* calcium magnesium ruthenium hydride (CaMgRuH6) (No. 216): HSE06 lattice constant a 6.892 Å
* BaMg2P2 (I4/mmm): r2SCAN lattice constant a 4.236 Å, lattice constant c 13.44 Å